DFT results

Task: estimate the PBE0-D3(BJ)/SMD//B3LYP-D4 result for the aqueous reaction Si(NHSiH3)3-NH2 + HF + H3O⁺ (Si–N cleavage, silicon nitride cluster model) (3 further explicit waters, etchant at 1 mol/L, its parts already together, associative path) (remark: this method missed its lab check).
Answer: ΔG of the product complex vs. separated reactants (25 °C) -102.8 kJ/mol

Task: estimate the ωB97M-V/C-PCM//B3LYP-D4 result for the aqueous cleavage of the Si-N bond of Si(NHSiH3)(NH2)2-NH2 (a cluster model of silicon nitride) by F⁻ (3 further explicit waters, etchant at 1 mol/L, associative path) (remark: this method missed its lab check).
Answer: ΔG of the product complex vs. separated reactants (25 °C) 1.7 kJ/mol

Task: estimate the r2SCAN-D4/SMD//B3LYP-D4 result for the rupture of the Si(OH)-Si backbond by OH⁻ in an aqueous medium at a dimer of Si(100) modeled as a Si9 cage with H termination (3 further explicit waters, etchant at 1 mol/L, associative path) (remark: this method missed its lab check).
Answer: ΔG of the product complex vs. separated reactants (25 °C) -96.6 kJ/mol

Q: What does r2SCAN-D4/SMD//B3LYP-D4 give for the aqueous cleavage of the Si-N bond of Si(NHSiH3)2F-NHSiH3 (a cluster model of silicon nitride) by water (helped by NH3) (3 further explicit waters, etchant at 1 mol/L, associative path) (remark: this method missed its lab check)?
A: The ΔG of the product complex vs. separated reactants (25 °C) is -15.7 kJ/mol.

Task: estimate the ωB97M-V/SMD//B3LYP-D4 result for the aqueous cleavage of the Si-O bond of Si(CH2SiH3)(OH)2-OSiH3 (a cluster model of a low-k film or a silane's monolayer) by H3PO4 (3 further explicit waters, etchant at 1 mol/L, associative path) (remark: this method missed its lab check).
Answer: ΔG of the product complex vs. separated reactants (25 °C) 22.2 kJ/mol

Q: What does LC-ωPBE-D3(BJ)/SMD//B3LYP-D4 give for Ge–O bond scission in GeCl3-OGeH3, a molecular model of GeO2, via acidic hydrolysis with H3O⁺ in water (3 further explicit waters, etchant at 1 mol/L, associative path) (remark: this method missed its lab check)?
A: The ΔG of the product complex vs. separated reactants (25 °C) is 41.5 kJ/mol.

Q: What does ωB97M-V/C-PCM//B3LYP-D4 give for the aqueous cleavage of the Si-N bond of Si(OPO(OH)2)(OH)2-NHSiH3 (a cluster model of nitride in phosphoric acid) by F⁻ (3 further explicit waters, etchant at 1 mol/L, associative path) (remark: this method missed its lab check)?
A: The ΔG of the product complex vs. separated reactants (25 °C) is -71.3 kJ/mol.

Task: estimate the r2SCAN-D4/SMD//B3LYP-D4 result for Si(OSiH3)(OH)2–OSiH3 + H2O (aqueous Si–O cleavage assisted by H2SO4, SiO2 cluster model) (3 further explicit waters, etchant at 1 mol/L, its parts already together, associative path) (remark: this method missed its lab check).
Answer: ΔG of the product complex vs. separated reactants (25 °C) 35.3 kJ/mol

Task: estimate the ωB97M-V/SMD//B3LYP-D4 result for the aqueous-phase Si-Si bond-breaking reaction of HF2⁻ with Si(OSiH3)3-SiH3 (a model compound for silicon underneath its native oxide layer) (3 further explicit waters, etchant at 1 mol/L, associative path) (remark: this method missed its lab check).
Answer: ΔG of the product complex vs. separated reactants (25 °C) -114.3 kJ/mol

Q: What does LC-ωPBE-D3(BJ)/SMD//B3LYP-D4 give for the aqueous cleavage of the Si-Si bond of SiH2(OH)-SiH(SiH3)2 (a cluster model of silicon) by HF (3 further explicit waters, etchant at 1 mol/L, associative path) (remark: this method missed its lab check)?
A: The ΔG of the product complex vs. separated reactants (25 °C) is -75.9 kJ/mol.

Q: What does ωB97M-V/C-PCM//B3LYP-D4 give for the aqueous cleavage of the Ga-O bond of Ga(OH)2(H2O)-OGa(OH)2(H2O) (a cluster model of Ga2O3) by NH2OH (by its O) (3 further explicit waters, etchant at 1 mol/L, a path on which the metal first binds the new group) (remark: this method missed its lab check; includes the metal's uptake of water; the metal may hold too few waters; forms with a further bridge, which can be much lower, were left out)?
A: The ΔG of the product complex vs. separated reactants (25 °C) is 1.6 kJ/mol.

Q: What does PBE0-D3(BJ)/SMD//B3LYP-D4 give for Ge–Si bond cleavage in Ge(SiH3)(OH)2-SiH3 (a cluster model of SiGe) by HF2⁻ in aqueous solution (no further explicit waters, etchant at 1 mol/L, associative path) (remark: this method missed its lab check; with so few waters the separated reactants lie too high, so the etchant seems too reactive)?
A: The ΔG of the product complex vs. separated reactants (25 °C) is -16.4 kJ/mol.